Simulation summary

| Compound | Symmetry | System | Method | Remark | Largest shift of a host atom [Å] |
|---|---|---|---|---|---|
| orthorhombic Cd3ZnSe2Te2 | #25 | neutral native tellurium interstitial, 32-atom cell | HSE | - | 1.474 |
| rhombohedral SnGe5Si8 | #160 | neutral silicon vacancy defect (site 8 of 8), 42-atom cell | r²SCAN | - | 1.988 |
| Rb2NaIrCl6 | I4/m | neutral Cl vacancy (6-fold site), 30-atom cell | GGA-PBEsol | - | 0.401 |
| Nb5Ge3 | P63/mcm | neutral Ge interstitial, 32-atom cell | r²SCAN | - | 0.167 |
| TiNbAlN | P-6m2 | neutral Nb-on-Al antisite (next to 6 Al and 6 Ti), 32-atom cell | r²SCAN | - | 0.072 |
| trigonal Ta3TiC2Sn2 | #156 | neutral interstitial nitrogen atom, 32-atom cell | r²SCAN | - | 0.298 |
| monoclinic CdHg3Zn2Te6 | #6 | neutral native mercury interstitial, 24-atom cell | r²SCAN | - | 0.610 |
| cubic Ti6InBi | #200 | neutral interstitial helium atom, 32-atom cell | r²SCAN | - | 0.173 |
| hexagonal LaPdGa | #187 | neutral interstitial hydrogen atom, 36-atom cell | r²SCAN | - | 0.073 |
| WMo3C2 | P2 | neutral O interstitial, 24-atom cell | r²SCAN | - | 0.213 |
| rock salt USb | - | neutral native antimony interstitial, 32-atom cell | GGA-PBEsol | - | 0.229 |
| trigonal BaBr2 | #157 | neutral interstitial hydrogen atom, 27-atom cell | r²SCAN | - | 0.390 |
| tetragonal Y2TaNbSi2 | #115 | neutral interstitial hydrogen atom, 24-atom cell | r²SCAN | - | 0.062 |
| tetragonal LaCoAs2 | #139 | neutral cobalt vacancy defect, 32-atom cell | r²SCAN | doubtful: the cells may differ in a second way, such as a distortion that only some of them made, so their differences needn't come from the stated change | 0.175 |
| orthorhombic BaAl2S2Se2 | #66 | neutral interstitial lithium atom, 42-atom cell | HSE | - | 0.118 |
| hexagonal MnFe6Ge | #187 | neutral interstitial oxygen atom, 24-atom cell | r²SCAN | - | 0.392 |